First-principles data

Formula	Space group	Method	Result
tetragonal CaLa$_2$Se$_4$	I-42d, no. 122	r2SCAN+rVV10	theoretical density 5.75 g/cm3; E$_{hull}$ (compound itself excluded from the hull) 6 meV atom⁻¹; cohesive energy of the solid 5.41 eV/atom
keithconnite (Pd$_{20}$Te$_7$)	-	r²SCAN	theoretical density 10.80 g/cm3; E$_{hull}$ (compound itself excluded from the hull) 0 meV atom⁻¹; cohesive energy of the solid 3.91 eV/atom; total DOS at the Fermi energy 0.47 per eV per atom